Calculated properties

crystal  symmetry  case  method  remark  work function [eV]
YPd₂ZnGa₂  #164  (101̄0) face, 11.0 Å thick film  DFT-r2SCAN  -  4.43
Au2Ag3Zn6  -  (001) film, about 10 Å thick (on the ordered crystal's own axes), with Cu for the outermost Au  DFT-r2SCAN  -  4.40
TaVGe  Pnma  (010) surface, 6.8 Å film  DFT-HSE06  -  4.22
TiTaGe  #139  (001) face, 14.1 Å thick film  DFT (LDA)  -  3.90
Y₄ScCu₅  #123  (110) face, 9.6 Å thick film  HSE12  -  3.26
NbTe₄  #124  (100) face, 6.5 Å thick film  DFT (LDA)  -  4.77
CaCo₂Si₂  #139  (100) face, 5.8 Å thick film  DFT-HSE06  -  3.96
D019 Ti₃Al  -  (101̄1) face, 16.8 Å thick film  DFT-HSE06  -  3.93
Ti4AlSb  C2/m  (110) surface, 13.6 Å film  DFT-r2SCAN  -  2.99
LaRh₄Sn₆  #121  (001) face, 9.6 Å thick film  DFT-HSE06  -  4.53
TiMnPtAl  #216  (110) face, 4.2 Å thick film  DFT-HSE06  doubtful  4.41
CoCu₅Al₄  #12  (010) face, 4.0 Å thick film  DFT-PBEsol  -  4.54
rock-salt YSb  Fm-3m  (001) surface, 12.2 Å film  r2SCAN+rVV10  -  4.12
Ti₂MnIn  #123  (110) face, 6.4 Å thick film  DFT-r2SCAN  -  4.58
LaRuCoB₂  #119  (100) face, 9.4 Å thick film  DFT-HSE06  -  4.00
La4RuIr  Cmmm  (010) surface, 14.2 Å film  r2SCAN+SOC  -  2.67
Cd₄FeOSe₄  #82  (100) face, 18.1 Å thick film  DFT-r2SCAN  -  5.03
Ca2LaY  P4mm  (110) surface, 7.9 Å film  DFT-PBEsol  -  2.88
RhCoCu₂Al₆  #156  (112̄0) face, 4.1 Å thick film  DFT-PBEsol  -  4.57
NbW₂Mo  #225  (110) face, 4.5 Å thick film  DFT-HSE06  -  4.46
V5W4Ru  -  (101) film, about 9 Å thick ({510} on the underlying cubic axes)  DFT-PBEsol  -  3.96
Mg₂LaPd₂  #139  (100) face, 6.2 Å thick film  DFT-HSE06  -  3.58
Sc₂Pt₂Ga  -  (100)-oriented film, thickness ≈ 8 Å, indices referred to the ordered cell, Sn substituted for the outermost Ga  HSE12s+SOC  -  4.33
Zr3Zn4In2  C2/m  (110) surface, 7.9 Å film  r2SCAN+D3(BJ)-ATM  -  4.25
LuFe4Ge2  -  (100) film, about 10 Å thick  DFT-r2SCAN  doubtful  4.55
PtNiF₂  #166  (112̄0) face, 7.0 Å thick film  r2SCAN+rVV10  -  4.46
MgZrPdCu  #216  (110) face, 13.6 Å thick film  mBEEF  -  3.82
SrAuIn  #62  (010) face, 9.5 Å thick film  DFT (LDA)  -  3.03
BaIrNiZn  #160  (112̄0) face, 4.3 Å thick film  DFT-PBEsol  -  3.65
HfSe2  -  As substituting for Se in a sheet, 1 in 32  vdW-DF3-opt1  doubtful  5.92
La₃Zn₂Al  -  (110)-oriented film, approx. thickness 13 Å, Ga instead of the outermost Al  DFT-HSE06  -  3.00
CaScZnGa  -  (110) film, about 7 Å thick  vdW-DF-cx  -  3.65